{"formula": "Cu3PTe4", "sg": "I-42m", "case": "Cd substituting for Cu (site 1 of 2), 1 in 12", "xc": "r2SCAN", "DOS near E_F (about ±0.4 eV) [states/eV per atom]": 0.263}
{"formula": "beta-brass (ZnCu)", "sg": "Pm-3m", "case": "Fe on the Cu site (Fe_{Cu}), 25% Fe doping", "xc": "PBEsol", "DOS near E_F (about ±0.4 eV) [states/eV per atom]": 0.338, "spin polarization near E_F [%]": 16.84, "net spin magnetic moment per cell [μB]": 0.844, "maximum site-projected spin moment [μB]": 1.196}
{"formula": "CrVTe3", "sg": "R-3", "xc": "revPBE", "DOS near E_F (about ±0.4 eV) [states/eV per atom]": 0.695, "spin polarization near E_F [%]": 81.93, "maximum site-projected spin moment [μB]": 2.988}
{"formula": "Co3GdB2", "sg": "P6/mmm", "xc": "PBE+U", "DOS near E_F (about ±0.4 eV) [states/eV per atom]": 0.607, "spin polarization near E_F [%]": 6.64, "maximum site-projected spin moment [μB]": 6.914}
{"formula": "Ir3WO8", "sg": "Immm", "case": "Al on the Ir site (Al_{Ir}) (site 1 of 2), 1-in-6 replacement", "xc": "BLYP", "DOS near E_F (about ±0.4 eV) [states/eV per atom]": 0.447}
{"formula": "BiGaFe6", "sg": "P-6m2", "case": "Cu on the Fe site (Cu_{Fe}) (site 1 of 2), 1-in-18 replacement", "xc": "PBEsol", "DOS near E_F (about ±0.4 eV) [states/eV per atom]": 0.800, "spin polarization near E_F [%]": -22.04, "net spin magnetic moment per cell [μB]": 38.01, "maximum site-projected spin moment [μB]": 2.279}
{"formula": "Hf2ZrWO8", "sg": "P-4m2", "xc": "PBEsol", "DOS near E_F (about ±0.4 eV) [states/eV per atom]": 0.312, "ΔH_mix relative to Hf3WO8 (P-4m2) and Zr3WO8 (P-4m2) [meV/atom]": 1.266}
{"formula": "HfTiSi4", "sg": "C2/m", "xc": "r2SCAN", "DOS near E_F (about ±0.4 eV) [states/eV per atom]": 0.246}
{"formula": "VMoS4", "sg": "P-6m2", "case": "As on the S site (As_{S}) (next to 3 Mo), 25% As doping", "xc": "PBE", "DOS near E_F (about ±0.4 eV) [states/eV per atom]": 0.710}
{"formula": "NbTa2C3", "sg": "Immm", "xc": "revPBE", "DOS near E_F (about ±0.4 eV) [states/eV per atom]": 0.324}
{"formula": "NiSbS", "sg": "P213", "xc": "LDA", "DOS near E_F (about ±0.4 eV) [states/eV per atom]": 0.478}
{"formula": "Ta2HfC3", "sg": "P-3m1", "case": "neutral missing C atom (v_{C}) (next to 6 Ta), periodic cell with 24 atoms", "xc": "LDA", "DOS near E_F (about ±0.4 eV) [states/eV per atom]": 0.288}